compound, space group, case, functional, remark, result, experimental value
Ba2Ag2S2Se, C2/m, -, r2SCAN, -, average distance from Ba to its 9 nearest neighbors 3.368 angstrom, -
Ir2RhAl3, Cmmm, -2% biaxial strain in the (001) plane, PBEsol, -, minimum optical phonon frequency ω_min at the Γ point (imaginary modes negative) 111.2 cm-1, -
Y2Au2SO3, Pm, -, LDA, -, calculated band gap 1.95 eV, -
orthorhombic Zn3SeTe2, Pmm2, -, PBEsol, -, electron effective mass m* 0.09 m_e, -
orthorhombic Ir2CuAgAl4, C222, -, PET-OMat-S (machine-learned potential), -, incompressibility 169 GPa, -
monoclinic Zr2TiTe6, C2/m, -, HSE06, -, calculated band gap 0.00 eV, -
tetragonal NiPt2Pd, P4/mmm, -, PBEsol, -, "speed of sound (longitudinal, polycrystalline) 4.674 km/s; polycrystalline shear wave velocity 2.314 km/s; elastic Debye temperature θD 322.3 K", -
VRuTaO6, P42nm, -, r2SCAN, doubtful, largest local magnetic moment (spin contribution) 1.034 Bohr magnetons, -
tetragonal La3AuZn2, P4/mmm, -, HSE12, -, "near-Fermi-level density of states (DOS, window half-width ≈ 0.2 eV) 0.615 states/eV per atom", -
MgSnO3, P21/m, +3% biaxial strain in the (001) plane, r²SCAN+D3(BJ), -, lattice parameter along the a axis 5.866 angstrom; lattice parameter b 3.329 angstrom; cell length c 7.739 angstrom; ρ 4.515 g/cc; mean nearest-neighbour (NN) spacing 1.973 angstrom; minimum distance from O to its nearest neighbors 1.950 angstrom, -
orthorhombic Pt3PdSi2, C222, -, r2SCAN, -, "near-Fermi-level density of states (DOS, window half-width ≈ 0.2 eV) 0.284 states/eV per atom; VRH shear modulus G 66.84 GPa; VRH-averaged elastic modulus E 181.6 GPa; Poisson's ratio from the Hill-averaged bulk and shear moduli 0.358; speed of sound (longitudinal, polycrystalline) 4.747 km/s; polycrystalline shear wave velocity 2.230 km/s", -
trigonal InCdVBr6, P312, cell parameters taken from InMnVBr6, optB86b-vdW, -, "near-Fermi-level density of states (DOS, window half-width ≈ 0.2 eV) 0.629 states/eV per atom; spin polarisation of the electronic states near the Fermi level 72.66 %; largest local magnetic moment (spin contribution) 2.168 Bohr magnetons", -
tetragonal Ta3TiRh4, I4/mmm, -, PBEsol, without LO-TO splitting, highest Γ-point phonon frequency 257 cm-1, -
orthorhombic ZrVCo, Imma, -, HSE06, doubtful: it relaxed to a cell whose proportions differ from the given one's by over 8%, incompressibility 178 GPa, -
rhombohedral SrAg2PbCl6, R-3, -, PBEsol, -, minimum optical phonon frequency ω_min at the Γ point (imaginary modes negative) 36.73 cm-1, -
Cs2PbF6, P-3m1, at 3 GPa, r2SCAN, without LO-TO splitting, highest Γ-point phonon frequency 517 cm-1, -
tetragonal NbIr, P4/mmm, -, N12, -, calculated band gap 0.00 eV, "NbIr (phase not stated): band gap = 0 eV (a metal, no gap)"
Fr2LuAgI6, Fm-3m, -, PBEsol, -, formation energy -1.36 eV per atom, -
tetragonal Rb2PI5, I4mm, -, BLYP+D3(BJ), -, electron effective mass m* 0.46 m_e, -
rhombohedral rubidium niobate, R3m, cell parameters taken from KNbO3, LDA, -, minimum optical phonon frequency ω_min at the Γ point (imaginary modes negative) 112.0 cm-1, -
orthorhombic Nb3MoRu2, Cmmm, under biaxial strain of -1.5% in the (001) plane, HSE06, -, "near-Fermi-level density of states (DOS, window half-width ≈ 0.2 eV) 0.432 states/eV per atom; strain energy per atom 12.33 meV/atom; ⟨σ∥⟩ (tension positive) -8.155 GPa", -
Mg4La, I4/m, -, HSE06, -, "near-Fermi-level density of states (DOS, window half-width ≈ 0.2 eV) 0.369 states/eV per atom", -
tetragonal Ti4CuAg, P4/mmm, -, r2SCAN, -, "near-Fermi-level density of states (DOS, window half-width ≈ 0.2 eV) 0.556 states/eV per atom; direction-averaged ωp 3.023 eV; Drude plasma frequency for light polarized in the basal plane 3.180 eV; Drude ħω_p (c-axis component) 2.682 eV; direction-averaged resistivity scaling figure of merit (ρ0λ) 18.24 10⁻¹⁶ Ω m²; ρ0λ within the basal plane 16.32 10⁻¹⁶ Ω m²", -
tetragonal ordered W0.5Mo0.5Rh, I4/mmm, -, PET-OMAD-S (machine-learned potential), -, volume per atom 14.3 Å³/atom, -